HSE12s gives Hf substituting for Ti in TiMoSi (P31m) (1 in 9) a DOS within ~0.4 eV of E_F of 0.590 states/eV per atom.
r2SCAN+SOC gives the (001) surface of YPdGa (Pnma) (15.0 Å film) (remark: doubtful: it includes the strain energy of another functional's geometry) a γ_surf of 1.57 J m⁻².
rVV10 predicts that the I_Se defect in Mo3 S6 Se2 Ta1 (P-6m2) (1 in 8) has a substitution energy E_sub of 0.19 eV.
WC gives Ni1 Rh1 Ta3 V3 (R3) (remark: doubtful: it includes the strain energy of another functional's geometry) an energy of mixing ΔE_mix (reference states: V6RhNi and Ta6RhNi, both in space group Pm-3) of 20.82 meV atom⁻¹.
PBEsol+DMFT gives N4 V1 Zr3 (Pm-3m) (remark: not the ground state) a largest long-lived d-shell local moment in the paramagnetic state of 2.506 μ_B and a largest instantaneous d-shell magnetic moment of 2.746 μ_B.
DFT-HSE06 gives Nb substituting for Mo in W3MoS3Se5 (Pm) (1 in 4) a calculated largest energy gap near the Fermi level of 1.325 eV and a calculated energy gap between occupied and unoccupied states of 0.000 eV.
HISS gives the P_O defect in Fe2 O3 (R-3c) (1 in 24) (remark: doubtful: the cells may be in different spin or electronic states, so their differences needn't come from the stated change) a total spin magnetic moment of the cell of 57 μ_B.
DD-r2SCANH predicts that the neutral Va_O defect (next to 1 Ge, 1 Ti and 1 Zr) in Ge1 O8 Ti1 Zr2 (C2/m) (36-atom cell) has a calculated largest energy gap near the Fermi level of 2.804 eV and a calculated energy gap between occupied and unoccupied states of 2.804 eV.
DFT-HSE06 gives a (10-10) slab of Mg6 Sr2 Zn3 (P-62m) (22.1 Å film) (remark: doubtful: it includes the strain energy of another functional's geometry) a γ_surf of 0.65 J m⁻².
DFT-PBEsol gives a neutral B vacancy in SrZnB2O5 (C2) (27-atom cell, from the pure elements) an E_form of 8.27 eV.
LAK gives the neutral Li_i defect in F6 Mn2 Sr1 (P-31m) (27-atom cell) (remark: doubtful: the moment doesn't fit the electron count, so bands are partly filled on this k-mesh) a calculated largest energy gap near the Fermi level of 2.551 eV and a calculated energy gap between occupied and unoccupied states of 0.000 eV.
DFT-r2SCAN predicts that La1 Pd1 Zn1 (Pnma) has a DOS within ~0.4 eV of E_F of 0.631 states/eV per atom, a G_VRH of 14.47 GPa, a Hill Young's modulus E_H of 40.86 GPa, a ν (Hill average) of 0.412, a polycrystalline longitudinal elastic wave velocity v_l of 3.480 km/s and a transverse acoustic velocity v_T in polycrystalline form of 1.346 km/s.
optPBE-vdW predicts that the neutral Cd_i defect in Cd1 Hg5 S1 Te5 (Cm) (36-atom cell, from the pure elements) (remark: doubtful: it includes the strain energy of another functional's geometry) has an E_form of 0.80 eV.
PET-OMat-S (machine-learned potential) gives Ge substituting for In (10-fold site) in Sr3In11 (C2/m) (1 in 22) a substitution energy E_sub of 0.31 eV.
DFT-PBEsol predicts that a (10-10) slab of Ge1 Ti1 Zr1 (P-62m) (6.1 Å film) has a work function of 3.77 eV.
DFT-HSE06 predicts that a (0 0 1) slab of C5 Ta1 Ti4 (I4/m) (4.3 Å film) (remark: doubtful: it includes the strain energy of another functional's geometry) has a γ_surf of 2.03 J m⁻².
DFT (LDA) predicts that a (1 0 0) slab of In2 Sc1 Y2 (P4/mbm) (15.6 Å film) has a work function of 3.59 eV.
PET-MAD-S 1.6 (machine-learned potential) gives C2 N5 V2 W5 (P3m1) a c44 of 150.2 GPa and a ν (Hill average) of 0.263.
DFT-HSE06 gives a (10-11) slab of Nb7 Rh6 (R-3m) (13.3 Å film) a calculated bandgap energy of 0.00 eV.
HSE12s gives the (001) surface of CoCu8 (I4/mmm) (3.6 Å film) a net spin moment of 0.24 μB per atom.
DFT-r2SCAN gives Mg2MnSe3 (Imm2) (remark: not the ground state) a formation energy of -1.29 eV atom⁻¹.
HISS predicts that the (10-10) surface of Mg2MnNi3 (P63/mmc) (4.2 Å film) has a DOS within ~0.2 eV of E_F of 0.397 states/eV per atom, a spin polarisation in the vicinity of the Fermi level of -9.71 % and a maximum local spin moment of 4.088 μ_B.
WC gives RbKCdO2 (I4mm) a conduction-band effective mass of 0.63 m₀.
PBEsol+DMFT gives the neutral Va_Ti defect (site 2 of 2) in In1 S6 Ti3 (P-3m1) (30-atom cell) (remark: doubtful: differences from other cells or methods may come from unequal k-meshes, smearings or other settings) a largest long-lived d-shell local moment in the paramagnetic state of 0.108 μ_B and a largest instantaneous d-shell magnetic moment of 1.481 μ_B.
r2SCAN+D4 gives La1 Lu1 O3 (C2/m) (remark: doubtful) a direction-averaged hole mass m_h (harmonic mean) of 2.243 m₀.
r2SCAN+rVV10+SOC predicts that a (10-11) slab of ilmenite-type CaSnO3 (9.1 Å film) has an electron affinity χ of 2.46 eV.
r2SCAN+SOC predicts that Mg4 Sc1 Se5 (I4/mmm) (remark: doubtful: it includes the strain energy of another functional's geometry) has a formation energy of -1.50 eV atom⁻¹.
DFT-r2SCAN predicts that the Ag_Fe defect (site 1 of 6) in Co1 Fe6 Ni3 (P4mm) (8.33% Ag) (remark: doubtful: the cells may differ in a second way, such as a distortion that only some of them made, so their differences needn't come from the stated change) has a DOS within ~0.4 eV of E_F of 0.751 states/eV per atom and a spin polarisation in the vicinity of the Fermi level of -65.08 %.
HSE12s predicts that ErRu2Sn (I4/mmm) has a net spin moment of 0.79 μB per atom.
DFT-r2SCAN gives the Zn_Si defect in ε-FeSi (P2_13) (1 in 16) (remark: doubtful: the cells may be in different spin or electronic states, so their differences needn't come from the stated change) a relative variation of the volume per atom of 3.853 %.
DFT-r2SCAN gives a (10-11) film of Y2C (about 9 Å thick) a DOS within ~0.2 eV of E_F of 0.965 states/eV per atom.
DFT-PBEsol predicts that the neutral Va_La defect (site 1 of 2) in La2 Na1 O6 Ta1 (R3) (30-atom cell) has a total spin magnetic moment of the cell of 3 μ_B.